DFT results

Task: estimate the PET-MAD-S 1.6+D3(BJ) (machine-learned potential) result for Ag₂SnCl₆ (R3̄).
Answer: energy of formation -1.0 eV per atom

Task: estimate the HSE result for Y₂PdMn₃In₄ (P4̄m2).
Answer: net moment 1.3 μB per atom

Task: estimate the GGA-PBEsol result for Sc₂TiO₃ (P3̄m1) (in the Sc₂TiN₃ lattice).
Answer: density of states within about 0.2 eV of the Fermi level 0.472 states/eV per atom

Q: What does r²SCAN give for MgZrZn (P4/nmm) (in the MgZrAg lattice)?
A: The bulk modulus is 55 GPa.

Task: estimate the SOGGA result for FeRhPtAu₅ (Pmm2).
Answer: net moment 0.5 μB per atom

Task: estimate the HSE result for Hf2V3Rh (R-3m).
Answer: energy of formation -0.4 eV per atom

Task: estimate the r2SCAN+SOC result for PbSnZnTe₃ (I4mm).
Answer: energy of formation -0.2 eV per atom

Task: estimate the GGA-PBEsol result for NiAs-type ScTe (P63/mmc) (-1.5% biaxial strain in the (10-10) plane).
Answer: density of states within about 0.2 eV of the Fermi level 0.773 states/eV per atom, energy relative to the unstrained cell 4.544 meV/atom and mean in-plane stress, positive in tension -1.886 GPa

Task: estimate the HSE result for Ca5Ga4Ge (P4/mmm).
Answer: density of states within about 0.2 eV of the Fermi level 0.372 states/eV per atom

Q: What does r2SCAN-L give for C₅H₈O₃S₂ (P2₁/c) (external pressure of 2 GPa)?
A: The calculated smallest direct gap is 2.998 eV.

Q: What does HSE12s give for Na2ScCoO4 (P2/m)?
A: The calculated smallest direct gap is 4.660 eV and the hole mass (harmonic mean over directions) is 1.301 m_e.

Q: What does r²SCAN give for MoPt3 (Pm-3m)?
A: The net moment is 0.5 μB per atom.